Within r2SCAN meta-GGA, Hf$_\text{Ti}$ (site 3 of 5) in Ti$_5$V$_3$Al$_2$N$_6$ (titanium vanadium aluminum nitride) (space group P3m1) (20% Hf substitution) is found to have an electronic DOS in a window of about ±0.4 eV centered on the Fermi energy of 0.504 states/eV per atom. Mo$_\text{S}^{×}$ (next to 1 Re and 2 Ta) in a sheet of TaMoReS$_6$ (tantalum molybdenum rhenium sulfide) (27-atom simulation cell) was studied in GGA-PBEsol (remark: doubtful), where its CBM depth below vacuum equals 4.5 eV. Within r2SCAN+SOC, Y substituting for W in hP12-WB2 (space group P63/mmc) (25% Y) is found to have an electronic DOS in a window of about ±0.4 eV centered on the Fermi energy of 0.251 states/eV per atom. intermetallic Ag$_3$ScBi$_2$ (space group C2/m) was studied in GGA-PBEsol (remark: doubtful), where its lattice constant b equals 4.644 Å. Cu$_\text{Zn}$ (site 2 of 2) in intermetallic Pd$_{12}$Zn$_3$Bi (space group P4/mmm) (sublattice concentration 1/6) was studied in AM05, where its electronic DOS in a window of about ±0.4 eV centered on the Fermi energy equals 0.786 states/eV per atom. Within r2SCAN+SOC, the (10-10) surface of RhCu5 (space group R32) (5.1 Å film) is found to have an electronic DOS in a window of about ±0.2 eV centered on the Fermi energy of 0.556 states/eV per atom. The (100) surface of CaNiCN (space group P4/nmm) (5.1 Å film) was studied in GGA-PBEsol (remark: doubtful), where its electronic DOS in a window of about ±0.2 eV centered on the Fermi energy equals 0.451 states/eV per atom. Se$_\text{Cu}$ in CuMoO$_4$-III (space group P$\bar{1}$) (sublattice concentration 1/4) was studied in r2SCAN meta-GGA (remark: not the ground state), where its lattice parameter along the a axis equals 4.651 Å, its lattice constant b equals 4.918 Å, its c equals 5.984 Å, its avg. dopant–NN distance (4 neighbors) equals 1.933 Å and its per-atom volume change ΔV/V$_0$ equals 2.442 %. Rb$_2$KVOF$_5$ (space group I4mm) was studied in BLYP, where its max. atomic spin moment m$_s$ equals 0.965 μB. Within GGA-PBEsol, a (010)-oriented ordered Ga$_{0.5}$Al$_{0.5}$P$_{0.25}$Sb$_{0.75}$ surface (space group Cm) (slab thickness = 4.2 Å) is found to have a surface energy per unit area of 0.5 J m-2. a (110)-oriented intermetallic Ti$_2$CrIr surface (space group Fm$\bar{3}$m) (slab thickness = 6.4 Å) was studied in r2SCAN meta-GGA, where its average nearest-neighbor distance ⟨d$_{NN}$⟩ equals 2.601 Å, its geometric slab thickness excluding atomic radii equals 4.426 Å and its shortest interatomic distance equals 2.521 Å. Within r2SCAN meta-GGA, Nb$_\text{W}^{×}$ (next to 2 Nb and 6 W) in intermetallic NbW$_5$Mo$_2$ (space group C2/m) (24-atom simulation cell) is found to have an electronic DOS in a window of about ±0.4 eV centered on the Fermi energy of 0.427 states/eV per atom. intermetallic W$_2$Co$_3$Pt$_4$ (space group C2/m) was studied in GGA-PBEsol, where its lattice parameter along the a axis equals 8.597 Å, its lattice constant b equals 3.770 Å, its c equals 7.963 Å, its calculated density equals 18.10 g/cc, its average nearest-neighbor distance ⟨d$_{NN}$⟩ equals 2.568 Å and its angle β between the conventional lattice vectors a and c equals 109.6 °. Within HSE06 hybrid DFT, In$_3$Te (indium telluride) (space group R$\bar{3}$m) (remark: doubtful: it includes the strain energy of another functional's geometry) is found to have a formation enthalpy of -0.1 eV/atom. Within mBEEF, TaVGe (tantalum vanadium germanide) (space group P$\bar{6}$2m) is found to have a formation enthalpy of -0.4 eV/atom. Within vdW-DF2, ordered Al$_{0.5}$Ga$_{1.5}$S$_3$ (space group Cm) is found to have a CBM effective mass of 0.29 m₀. a (110)-oriented intermetallic TaIr surface (space group I4$_1$/amd) (slab thickness = 9.6 Å) was studied in r2SCAN+rVV10, where its calculated band gap E$_g$ equals 0.0 eV. Within r2SCAN meta-GGA, Ca$_\text{Th}^{×}$ in CaThI$_6$ (calcium thorium iodide) (space group R$\bar{3}$) (32-atom host supercell, chemical potentials taken from the elemental phases) is found to have a formation enthalpy of 3.5 eV. A neutral Cl interstitial in Rb2NaIrCl6 (space group I4/m) (30-atom cell, from the pure elements) was studied in PET-OMat-S (machine-learned potential), where its formation enthalpy equals 0.7 eV. Within HSE12s, In$_\text{Cu}^{×}$ in intermetallic MgTiCu$_4$In$_2$ (space group P4/mmm) (32-atom simulation cell) is found to have an electronic DOS in a window of about ±0.4 eV centered on the Fermi energy of 0.274 states/eV per atom. Within GGA-PBEsol, the (001) surface of Ti3CoSi2 (space group Pnnm) (11.2 Å film) is found to have a surface energy per unit area of 2.6 J m-2. A neutral Sn vacancy (next to 4 Au and 2 Cu) in Au2Cu3InSn6 (space group Cm) (36-atom cell) was studied in HSEsol, where its electronic DOS in a window of about ±0.4 eV centered on the Fermi energy equals 0.304 states/eV per atom. Within GGA-PBEsol, a (10$\bar{1}$0)-oriented surface of CaSb (calcium antimonide) (space group P6$_3$/mmc) (slab thickness = 16.4 Å) (remark: doubtful: the cells may differ in a second way, such as a distortion that only some of them made, so their differences needn't come from the stated change) is found to have a surface energy per unit area of 0.5 J m-2. a (100)-oriented ordered Mg$_{0.2}$Cd$_{0.4}$Hg$_{0.4}$Se surface (space group I$\bar{4}$m2) (slab thickness = 4.3 Å) was studied in r2SCAN meta-GGA, where its average nearest-neighbor distance ⟨d$_{NN}$⟩ equals 2.562 Å, its geometric slab thickness excluding atomic radii equals 2.843 Å and its shortest interatomic distance equals 2.493 Å.